Simulation summary

crystal & space group & theory & result \\
\hline
Sr₂YInTe₅ & #36 & r²SCAN+rVV10 & C44 16.8 GPa; C55 27.0 GPa; C66 17.7 GPa \\
monoclinic As₂Te₃ & - & r²SCAN+rVV10 & C44 35.8 GPa; C55 15.9 GPa; C66 10.5 GPa; C15 -6.0 GPa; C25 8.5 GPa; C35 -2.2 GPa \\